DFT results

a free pair of neutral sulfur and thallium atoms (lowest-energy state found, zero impact parameter, as a function of c.m. collision energy) was studied in scalar-relativistic r2SCAN (remark: not checked against measurements; lacks spin-orbit coupling, which matters here), where its r_min at 1 eV equals 1.809 Å, its r_min at 3 eV equals 1.733 Å, its r_min at 10 eV equals 1.576 Å, its r_min at 30 eV equals 1.362 Å and its r_min at 100 eV equals 1.087 Å. a free pair of neutral indium and gold atoms (lowest-energy state found, zero impact parameter, as a function of c.m. collision energy) was studied in scalar-relativistic r2SCAN (remark: not checked against measurements), where its r_min at 1000 eV equals 0.758 Å and its r_min at 3000 eV equals 0.558 Å. a free pair of neutral hydrogen and vanadium atoms (lowest-energy state found, zero impact parameter, as a function of c.m. collision energy) was studied in scalar-relativistic r2SCAN (remark: not checked against measurements; r2SCAN's free V atom has a configuration that isn't the lowest in CCSD(T)), where its r_min at 1 eV equals 1.112 Å, its r_min at 3 eV equals 1.024 Å, its r_min at 10 eV equals 0.847 Å, its r_min at 30 eV equals 0.641 Å and its r_min at 100 eV equals 0.4355 Å. a free pair of neutral phosphorus and gallium atoms (lowest-energy state found, zero impact parameter, as a function of c.m. collision energy) was studied in scalar-relativistic LDA (remark: not checked against measurements), where its r_min at 1 eV equals 1.621 Å, its r_min at 3 eV equals 1.542 Å, its r_min at 10 eV equals 1.382 Å, its r_min at 30 eV equals 1.168 Å, its r_min at 100 eV equals 0.903 Å and its r_min at 300 eV equals 0.692 Å.